CuGeInS₄ (space group #82), neutral point defect S_Ge, 35-atom cell, from the pure elements by SevenNet-l3i5+D3(BJ) (machine-learned potential) → defect formation enthalpy ΔHf 2.96 eV
ordered Mg₀.₂₅Zn₀.₇₅O (space group #6) by PBE → cell parameter a 5.261 angstrom, b lattice parameter 3.292 angstrom, c lattice constant 5.678 angstrom
Fe₂NiRu (space group #123) by PBE → average volume per atom 12.4 Å3/atom
lithium aluminide (space group #166), neutral point defect Li_Al, under +2% of biaxial strain in the (111) plane, 32-atom cell, Li-rich by SevenNet-l3i5 (machine-learned potential) → defect formation enthalpy ΔHf -0.33 eV
CN₂V₃ (space group #164), (101̄0) face, 7.6 Å film by LDA (remark: doubtful: it includes the strain energy of another functional's geometry) → surface energy per unit area 2.82 J/m2
CdSnTe₃ (space group #160), (112̄0) face, 6.5 Å film by PBE → EA 4.79 eV
Cd2MnS3 (space group Imm2), (010) surface, 6.0 Å film by PBE → maximum local spin moment 4.619 μ_B
Al₂GaP₃ (space group #156), neutral point defect Alᵢ, 24-atom cell by PBEsol+D3(BJ) (remark: doubtful) → net μ_spin per cell 0.001 μ_B, maximum local spin moment 0.000 μ_B
ordered Sc₀.₅Al₀.₅N (space group #123), (110) face, 8.5 Å film by LDA → avg. NN distance rNN 2.049 angstrom, film thickness measured between the outermost atomic centers 6.500 angstrom, min. internuclear distance 1.956 angstrom
ordered In₀.₂Ga₀.₈Sb (space group #8), neutral point defect Ga_Sb (site 5 of 5), 30-atom cell by PBEsol → mean outward displacement of first-shell atoms from the defect site -0.191 angstrom, largest displacement magnitude among host-lattice atoms 0.262 angstrom
Ir₂MoSi₂Zr (space group #26) by MACE-MPA-0 (machine-learned potential) (remark: without LO-TO splitting) → maximum zone-center phonon frequency (no LO-TO splitting) 398 cm-1
BaFe₂P₂ (space group #139), (101) face, 14.5 Å film by revPBE (remark: doubtful) → electron work function 4.05 eV
Ge₄H, 2D form, with Cl for the outermost H by PBE → EA 5.90 eV
dimolybdenum nitride (space group #194), neutral point defect V_Mo, 24-atom cell, Mo-rich by MACE-MPA-0 (machine-learned potential) → defect formation enthalpy ΔHf 2.15 eV
ordered AlSb₀.₂₅As₀.₇₅ (space group #215) by r2SCAN → bulk modulus K 70 GPa
Ga5P4As (space group Cm) by PBEsol → cell parameter a 12.85 angstrom, b lattice parameter 3.879 angstrom, c lattice constant 9.492 angstrom